Computed values

compound	space group	system	functional	remark	heat of formation [eV per atom]
intermetallic Mg13Mn	C2/m	-	HSE	not the ground state; doubtful: it includes the strain energy of another functional's geometry	0.03
intermetallic ScNi5Ga7	Imm2	-	DFT-LDA	doubtful: it includes the strain energy of another functional's geometry	-0.50
Cs2As3	Fmmm	-	PBEsol+D3(BJ)	-	-0.53
C40 tantalum digermanide	-	-	GGA-PBEsol	-	-0.33
Ir2PdSi2 (iridium palladium silicide)	P4/mbm	-	r²SCAN+SOC	-	-0.55
Rb4Mg4BiAs3 (rubidium magnesium bismuth arsenide)	I4mm	-	r²SCAN	-	-0.76
CsLiTeBr4Cl2	C2	-	mBEEF	doubtful: the cell isn't fully relaxed	-1.26
Al2MnWO8 (aluminum manganese tungsten oxide)	Cmmm	-	HSE	doubtful: it includes the strain energy of another functional's geometry	-2.37
intermetallic Ni2InGa2	P-3m1	-	GGA-PBEsol	-	-0.30
Mo3S3SeTe2	Cm	2D form, 1 layer	r²SCAN+rVV10	doubtful: it includes the strain energy of another functional's geometry	-0.65
intermetallic Y2Pd2Cu3	C2/m	-	TM	doubtful: it includes the strain energy of another functional's geometry	-0.43
TaNiSi (tantalum nickel silicide)	R-3m	-	r²SCAN	-	-0.19